Computed values

LaPd$_{8}$In$_{2}$ [C2/m]
functional: r2SCAN
unscreened plasma energy of free electrons: 3.83 eV
least unscreened plasma energy over polarisations: 3.45 eV
plasmonic quality −ε1/ε2 at 633 nm: 0.12
sunlight absorbed by an opaque piece: 40 %
daylight through a 10 nm film: 26 %
width of hyperbolic range: 0.00 eV

Sc$_{2}$MgSb$_{2}$ [P4/mbm]
functional: r2SCAN
shear modulus: 38.9 GPa
Young's modulus: 98.1 GPa
Poisson ratio: 0.26
density: 5.05 g/cm³
hydrostatic bulk modulus: 68.1 GPa
universal anisotropy index: 0.08

CaLa3Mg2 [P4/mmm]
functional: r2SCAN
reflectance (450 nm): 54 %
reflectance (550 nm): 61 %
reflectance (633 nm): 65 %
reflectance (650 nm): 66 %

Co3Zn5 [Fmmm]
functional: r2SCAN
states at the Fermi level: 0.43 per eV per atom